Calculated properties

Within r2SCAN, cobalt disilicide in Fm-3m (cubic fluorite, shear plane (001), shear direction [100], all other σ_ij = 0) (remark: past the first instability in r2SCAN) is found to have a shear stress (true) at 28% applied shear strain of 14.0 GPa, a shear stress (true) at 29.1% applied shear strain of 14.2 GPa, a shear stress (true) at 30.3% applied shear strain of 14.1 GPa and a shear stress (true) at 31.5% applied shear strain of 13.6 GPa.
ZrNCl (β form, freestanding monolayer) with N in place of one Zr atom was studied in HSE06 (remark: such sites, shapes and spins missed their lab check), where its overall spin moment when the charge is +2 equals 1 μ_B, its overall spin moment when the charge is +1 equals 0.0 μ_B, its overall spin moment when the charge is 0 equals 1 μ_B, its overall spin moment when the charge is -1 equals 0.0 μ_B and its overall spin moment when the charge is -2 equals 1 μ_B.
Within r2SCAN-D4//ωB97X-D3(BJ), the formation of the TiHCl⁺/Cl⁻ ion pair in electron collisions with free TiHCl2 molecules (remark: not checked against measurements) is found to have a thermodynamic threshold (T = 0 K) of 8.96 eV.
Within rev-vdW-DF2, the HF/Rh(111) adsorption system is found to have an adsorption-induced change in zero-point energy of 0.01 eV, a net charge of the adsorbed species by Bader analysis of -0.09 e, an adsorbate-induced work function change, one adsorbate per 1.01 nm² of 0.62 eV and a harmonic ν_max of the adsorbate of 3511 1/cm.
Within HSE06 ΔSCF on r2SCAN+rVV10 geometries, an N atom (in C7H11NZr; bonded to 2 C and Zr; accepting an H bond from O) of the adsorbed product of the step O-Zr(C5H5)(NMe2)2* + H → O-Zr(C5H5)(NMe2)* + HNMe2 (earlier: ZrCp(NMe2)3 binds at O-H and loses NMe2 as HNMe2) on (101)-oriented α-cristobalite SiO2 with a single-silanol surface concentration of 4.9 × 10¹⁴ cm⁻² (surface coverage 0.61 nm⁻²) (remark: not checked against measurements; the product may have lower forms) is found to have a N 1s XPS peak shift on the binding-energy scale, referenced to the N site bonded to 2 C and Zr in the gas-phase ZrCp(NMe2)3 precursor of 0.00 eV.
Cleavage fracture on (10-11) planes in aluminium oxide in R-3c (corundum lattice, split between atomic layers spaced by 0.44 Å, exposing oxygen on each side) was studied in r2SCAN (remark: on a k-mesh that may miss the band edges), where its calculated energy gap E_g with the separation across the cleavage plane rigidly increased by 1.05 Å equals 3.80 eV, its calculated energy gap E_g with the separation across the cleavage plane rigidly increased by 1.4 Å equals 2.98 eV, its calculated energy gap E_g with the separation across the cleavage plane rigidly increased by 1.9 Å equals 2.27 eV, its calculated energy gap E_g with the separation across the cleavage plane rigidly increased by 2.6 Å equals 1.86 eV and its calculated energy gap E_g with the separation across the cleavage plane rigidly increased by 3.6 Å equals 1.79 eV.
Within LAK on r2SCAN geometries, an O atom (bonded to 3 In; 3.99 Å from the defect) at interstitial H (charge -1; as H on metal; nearest metals In at 1.8 Å, In at 2.0 Å, In at 2.8 Å, In at 3.0 Å and In at 3.4 Å) in amorphous In-Ga-Zn-O (In:Ga:Zn = 3:1:2) (remark: such values missed their lab check; a learned potential made the glass; usually not the lowest form at this charge; includes a lasting rearrangement of the glass) is found to have a ¹⁷O QCC (C_Q) of 4.08 MHz.
An H atom (neighbours Zn at 1.73 Å (which has 4 O); nearest O at 2.42 and 2.46 Å) with the most spin in its sphere at interstitial H (charge 0; as H on metal; nearest metals Zn at 1.7 Å, Zn at 2.7 Å, Zn at 2.8 Å, Ga at 2.9 Å and Zn at 3.0 Å) in InGaZnO4 (amorphous) was studied in LAK on r2SCAN geometries (remark: a learned potential made the glass; this form is never the stable one in HSE06), where its N_s↑ − N_s↓ in the atom's PAW sphere equals 0.270 electrons.
A Zn atom (neighbours O at 1.98, 2.03, 2.05, 2.12 and 2.27 Å; H at 1.72 Å; nearest metal Zn at 2.73 Å; 1.72 Å from the defect) at interstitial H (charge 0; as H on metal; nearest metals Zn at 1.7 Å, Ga at 1.9 Å, Ga at 2.7 Å, Zn at 2.9 Å and Ga at 2.9 Å) in amorphous Ga-Zn-O with Ga:Zn = 1:2 was studied in HSE06 on r2SCAN geometries (remark: a learned potential made the glass; the structure isn't a minimum in HSE06; this form is never the stable one in HSE06), where its N_s↑ − N_s↓ in the atom's PAW sphere equals -0.007 electrons, its p-orbital spin population in the atom's PAW sphere equals 0.001 electrons and its spin-up minus spin-down d occupation in the atom's PAW sphere equals 0.059 electrons.
A Co-on-Ta substitution in Ta4N5 in I4/m was studied in r2SCAN, where its Co Bader charge equals 0.95 e, its local magnetic moment on Co equals 2.00 μ_B, its relaxation volume ΔV_rel equals -1.0 Å3 and its minimum Co-N distance equals 2.06 Å.
the gas-phase reaction HfCpBr3 → HfCpBr2 + Br was studied in r2SCAN-D4//PBE0-D3(BJ) (remark: not checked against measurements), where its DH_298 (bond dissociation enthalpy) equals 416.8 kJ mol⁻¹.
Nb7As4 in C2/m (r2SCAN structure, axes b < c < a) was studied in LAK + Boltzmann transport with a constant mean free path (remark: the same calculation in r2SCAN missed its lab check; a component's sign depends on the scattering that is assumed), where its ordinary R_H at 295 K (low-field limit, directional average, negative if electron-like) equals -0.857 ×10⁻¹⁰ m³/C.
Within DD-PBE0, one F atom replacing one O atom in amorphous In-Ga oxide (In:Ga atomic ratio 1:2) (at an O site originally bonded to Ga at 1.79 Å, Ga at 1.83 Å, Fermi level at the conduction band minimum, against ½F2 and ½O2) (remark: a learned potential made the glass; not checked against measurements; one site in one model) is found to have a defect formation energy E^f[X^q] for q = +1 of -0.08 eV and a defect formation energy E^f[X^q] for q = -1 of -0.96 eV.
Within rev-vdW-DF2 with HSE06 band edges, a C-on-Ti substitution in rutile (titania) (using elemental reference phases for the atomic chemical potentials) (remark: not checked against measurements) is found to have a formation energy for E_F in the middle of the band gap of 6.61 eV and a favoured charge state with the Fermi energy at the middle of the band gap of 0.00 e.
Within r2SCAN-D4/SMD//B3LYP-D4 with no outer waters, the aqueous-phase redox equilibrium [SnF2(OH)3(H2O)]⁻ + 2 e⁻ + 2 H⁺ ⇌ [SnF2(OH)]⁻ + 3 H2O (remark: the same calculation in ωB97M-V/SMD missed its lab check; the method's mean absolute error on like measurements is 0.26 V) is found to have a standard potential E° vs. SHE of 0.21 V.
A B-on-Si substitution in zircon-type hafnium orthosilicate (charge +1, spin 1, about C2v symmetry, nucleus: Si with 4 O at 1.62 to 1.63 Å, 3.53 Å from the atom with the most spin, mean of 2 alike) was studied in HSE06 (remark: a lower, rearranged state exists; the isotropic part lacks core polarization), where its A_iso(²⁹Si) equals 0.64 MHz and its ²⁹Si dipolar hyperfine coupling T (A∥ = a_iso + 2T) equals -0.27 MHz.
Ga0.75Sc0.25N:Gd (4.17 cat%), layered hexagonal structure with the layers fixed flat (0 GPa, Ga34Sc12Gd2N48 quasirandom supercell, single configuration) was studied in LDA (remark: the same calculation in HSE06 missed its lab check; 4f levels left out), where its calculated energy band gap (counting any defect levels) equals 1.61 eV.
the process SnOI2(g) + e⁻ → SnI2(g) + O⁺(g) + 2e⁻ was studied in ωB97M-V//ωB97X-D3(BJ) (remark: not checked against measurements), where its thermodynamic threshold (T = 0 K) equals 16.24 eV.
the gas-phase reaction Y(NCO)3 → Y(NCO)2 + NCO was studied in PBE0-D3(BJ), where its d(Y-N) to the leaving ligand in the reactant equals 2.138 Å, its overall Wiberg-Mayer bond order between the leaving ligand and the rest of the complex equals 0.75, its k_rel (relaxed force constant) of the bond undergoing dissociation equals 237 N/m, its sum of Bader atomic charges over the leaving ligand in the reactant equals -0.76 e and its vertical electronic dissociation energy (unrelaxed fragments) equals 513 kJ mol⁻¹.
the gas-phase dissociative ionization e⁻ + CFClBr2 → CClBr2⁺ + F + 2 e⁻ was studied in CCSD(T)//ωB97X-D3(BJ), where its thermodynamic threshold (T = 0 K) equals 12.33 eV.
Within optB88-vdW//r2SCAN+rVV10, tricarbonyl(trimethylenemethane)ruthenium adsorbed on a full inhibitor layer of hexanethiol (bound by HexSH → C6H13S* + ½ H2; 5.7 per nm²), less one molecule per cell, on bare Ru(0001) (1.57 nm² cell) (remark: not checked against measurements) is found to have a molecular adsorption energy, E(surface + molecule) − E(surface) − E(molecule) of -0.79 eV.
The initial uptake of methoxo(methyl)bis(methylcyclopentadienyl)hafnium after the inhibitor butanal (100 Pa; a layer with a one-molecule gap in each cell wherever it stays) on bare W(110) surface versus an amorphous Si3N4 surface with 4.3 NH2 per nm² and 4.3 NH per nm² (precursor pressure at the surface 10 Pa) was studied in transition-state theory on rev-vdW-DF2//r2SCAN+rVV10 (no better than guessing on published processes) (remark: this method missed its lab check on sticking probabilities; first steps on ideal surfaces, not a film's selectivity; one patch of a glass that a learned potential made; the slab has a lower form; this approach missed its lab check on selectivity; uptake on W(110) may be too high), where its log10 of the W(110)/Si3N4 uptake rate ratio at 150 °C equals 0.4, its log10 of the W(110)/Si3N4 uptake rate ratio at 250 °C equals 0.5 and its log10 of the W(110)/Si3N4 uptake rate ratio at 350 °C equals 0.6.
Bis(ethylcyclopentadienyl)ruthenium adsorbed on a full inhibitor layer of trimethoxy(propyl)silane (bound by Si(nPr)(OMe)3 + H* → SiC5H13O2* + CH4O; 2.3 per nm²), less one molecule per cell, on hydroxylated m-ZrO2(-111), bridging OH coverage 4.5 nm⁻² (simulation cell cross-section 1.33 nm²) was studied in transition-state theory on rev-vdW-DF2//r2SCAN+rVV10 (remark: not checked against measurements; with estimated vibrations), where its Arrhenius activation energy E_a,des for desorption of the intact molecule, T = 250 °C equals 0.91 eV, its log10 of the rate constant for non-dissociative desorption in s⁻¹ at 150 °C equals 7.4, its log10 of the rate constant for non-dissociative desorption in s⁻¹ at 250 °C equals 9.5 and its log10 of the rate constant for non-dissociative desorption in s⁻¹ at 350 °C equals 10.9.
The reaction Ru(tmm)(CO)3 → Ru(tmm)(CO)2* + CO (Ru(tmm)(CO)3 = tricarbonyl(trimethylenemethane)ruthenium) at a full inhibitor layer of benzotriazole (bound by benzotriazole + NH2* → C6H4N3* + NH3; 3.4 per nm²), less one molecule per cell, on a-Si3N4 with 4.3 NH2/nm² and 4.3 NH/nm² (1.16 nm² periodic slab, gas held at 10 Pa) was studied in transition-state theory on optB88-vdW//r2SCAN+rVV10 (remark: not checked against measurements; an unconfirmed saddle; its edge-sharing tetrahedra may be unusually reactive; one patch of a glass that a learned potential made; the slab has a lower form; with estimated vibrations), where its Arrhenius activation energy referenced to the adsorbed state at 250 °C equals 1.72 eV, its log k (base 10, k in s⁻¹) for the surface reaction from the adsorbed state at 250 °C equals -3.1, its log10 of the rate constant of the reverse reaction in s⁻¹ at 250 °C equals 6.9 and its log10 of the reaction probability at 250 °C equals -12.7.
Al(N(CH3)2)(acac)* decomposition to Al(N(CH3)2)* + acac* over RhAl(110) (Al/Rh-terminated) (acac: acetylacetonate) was studied in rev-vdW-DF2 (remark: this method puts whole depositions too far uphill), where its energy change of the surface reaction, each species adsorbed on its own equals 1.17 eV.
An O atom (bonded to 2 In and 1 Ga; 3.12 Å from the defect) at an O vacancy holding one H (charge -1; as H on metal; the missing O was bonded to 1 In and 2 Ga; nearest metals Ga at 1.8 Å, Ga at 1.8 Å, In at 2.1 Å, Ga at 3.6 Å and Ga at 3.6 Å) in amorphous In-Ga-Zn-O (In:Ga:Zn = 2:3:1) was studied in r2SCAN (remark: such values missed their lab check; a learned potential made the glass; it may ionize in a larger cell; metals trap two of the electrons, and in HSE06 such forms are almost never as stable as charge +1), where its ¹⁷O QCC (C_Q) equals 5.64 MHz and its asymmetry η_Q of the quadrupole coupling tensor equals 0.21.
Within rev-vdW-DF2, the reaction SiH3Cl* → SiH2Cl* + H* on Si-terminated C54-TiSi2(111) precovered with 10.3 Cl per nm² (1.36 nm² cell) (remark: this method missed its lab check on clean surfaces' barriers; the surface itself rearranges; the layer rearranges into a lower form than its reference; an adsorbed state may be short-lived; the layer has a lower arrangement that the search missed; counts from the reactant's rearranged layer; the top may be too high, as its layer is in a higher form than the reactant's; may include a further rebuilding of the surface) is found to have an E_a,rev (from separately adsorbed products) of 1.57 eV.
the reaction cyclo[CH2CH2CHCHCH]* → CpH* + H* on Si-terminated TaSi2(10-12) was studied in harmonic transition-state theory on r2SCAN+rVV10//rev-vdW-DF2 (remark: the same calculation in rev-vdW-DF2 missed its lab check on barriers), where its log10(k_1/s⁻¹), forward step, T = 200 °C equals 2.6, its log10(k_1/s⁻¹), forward step, T = 300 °C equals 4.6, its log10(k_1/s⁻¹), forward step, T = 400 °C equals 6.0 and its common logarithm of the rate constant of the back reaction in s⁻¹ per site, at 300 °C and unit coverages equals 5.6.
Within ωB97M-V//ωB97X-D3(BJ), the dissociation of gaseous Bi(SiH3)3⁻ into Bi(SiH3)2 and SiH3⁻ (remark: not checked against measurements) is found to have a dissociation energy D_0 of 1.24 eV.
Within r2SCAN, a Ru-on-Al substitution in YAl3N4 in Cm (ordered-alloy cell, site 2a, N coordination number 4, mean interatomic distance to these N atoms 1.95 Å) (remark: this charge state isn't settled) is found to have a nearest-neighbor Ru-N distance (charge state -2) of 2.19 Å and a distance of the Ru atom from the lattice site, charge -2 of 0.13 Å.
A C atom (in C9H24HfN3O3; bonded to 3 H and N; one of 3 alike) of the adsorbed product of the step O-Hf(NEtMe)3* + O3 → O-Hf(NEtMe)2(NMeCHMe-OOOH)* (earlier: Hf(NEtMe)4 binds at O-H and loses NEtMe as HNEtMe) on hydroxylated (-111) surface of monoclinic HfO2 with 2.3 terminal and 2.3 bridging OH groups per nm² (surface coverage 0.76 nm⁻²) was studied in r2SCAN on r2SCAN+rVV10 geometries (remark: the product may have lower forms), where its Q_Bader of C (ground state) equals 0.36 e, its atoms-in-molecules (AIM) charge on C with the core vacancy present and its charge counted equals -0.74 e, its Bader electrons gained by the adsorbate upon core-hole creation (overestimates the charge transfer) equals 0.18 and its highest minus lowest initial-state C 1s core-level shift (CLS) among like atoms equals 0.22 eV.
Within r2SCAN+rVV10//rev-vdW-DF2, the reaction Ir(CH2CHCH)(CO)3* → Ir(CO)3* + CH2CHCH* on Si-terminated IrSi(011) (axes b < a < c) (remark: the same calculation in rev-vdW-DF2 missed its lab check; a lower path, on which other bonds change too, may exist) is found to have an activation energy (E_a) relative to the adsorbed reactant state of 0.57 eV.